DFT results

Crystal, System, Theory, Remark, Electric quadrupole coupling constant C_Q of the O-17 nucleus [MHz], Asymmetry η_Q of the quadrupole coupling tensor
a-InGaZnO4 at a low density of 4.75 g/cm³, "O atom (neighbours Ga at 1.79 Å (which has 4 O), Ga at 1.80 Å (3 O); 2.81 Å from the defect) at an O vacancy holding one H (charge -1; as H on metal; the missing O was bonded to 2 In, 1 Ga and 1 Zn; nearest metals Ga at 1.7 Å, Zn at 2.6 Å, In at 2.6 Å, In at 3.0 Å and Zn at 3.4 Å)", LAK on r2SCAN geometries, "such values missed their lab check; a learned potential made the glass; it may ionize in a larger cell; metals trap two of the electrons, and in HSE06 such forms are almost never as stable as charge +1; includes a lasting rearrangement of the glass", -6.06, 0.61